{"formula": "TiSi2O6", "sg": "C222", "case": "P2 order with 33% unlike pairs", "xc": "SevenNet-l3i5 (machine-learned potential)", "enthalpy of formation [eV per atom]": -2.84}
{"formula": "Bi2GeSb2Te7", "sg": "P-3m1, #164", "xc": "rev-vdW-DF2", "enthalpy of formation [eV per atom]": -0.16}
{"formula": "ordered Hf0.5Zr0.5O2", "sg": "R-3m, #166", "xc": "PBEsol", "remark": "doubtful: it includes the strain energy of another functional's geometry", "enthalpy of formation [eV per atom]": -3.50}
{"formula": "BCMnTb", "sg": "Pnma, #62", "xc": "PBE", "enthalpy of formation [eV per atom]": -0.08}
{"formula": "Sc2Bi2As3Br3", "sg": "C2/m", "xc": "WC", "remark": "doubtful: it includes the strain energy of another functional's geometry", "enthalpy of formation [eV per atom]": -0.87}
{"formula": "Bi2GeSe2Te2", "sg": "R3m, #160", "xc": "rVV10", "enthalpy of formation [eV per atom]": -0.26}
{"formula": "K3O4Sb", "sg": "I-43m, #217", "xc": "MACE-MPA-0 (machine-learned potential)", "enthalpy of formation [eV per atom]": -1.64}
{"formula": "Cs2Co2Ga2O7", "sg": "C2/m", "xc": "PBE+U", "enthalpy of formation [eV per atom]": -1.71}